{"formula": "C vacancy near the interface of nitrided SiO2 on the polar faces of 4H-SiC", "case": "3.8 Å into the 4H-SiC from interface 1, the Si face, (0001), of 4H-SiC against nitrided SiO2", "xc": "HSE06", "remark": "one site in one model; shallow levels aren't counted", "stable charge with the Fermi level at the VBM of 4H-SiC [e]": 2, "stable charge with the Fermi level at the CBM of 4H-SiC [e]": -2}